Calculated properties

| Formula | Method | Remark | Reaction energy from total electronic energies [eV] | Gibbs free energy of reaction at 200 °C and 1 bar partial pressure of each gas [eV] | Gibbs free energy of reaction at 300 °C and 1 bar partial pressure of each gas [eV] | Gibbs free energy of reaction at 400 °C and 1 bar partial pressure of each gas [eV] |
|---|---|---|---|---|---|---|
| reaction of WCl5(g) with 5 HI(g) to give W(s), 5/2 I2(g) and 5 HCl(g) | r²SCAN+rVV10//rev-vdW-DF2 | this method missed its lab check, putting depositions too far uphill | 1.00 | 0.30 | 0.14 | -0.03 |